DFT results

Cu2HgSnSeS3 (space group Cm) by r2SCAN -> total magnetic moment per atom 0.00 μ_B/atom
tetragonal Li$_3$In$_2$AlTe$_6$ (space group #122) by r²SCAN+rVV10 -> total magnetic moment per atom 0.00 μ_B/atom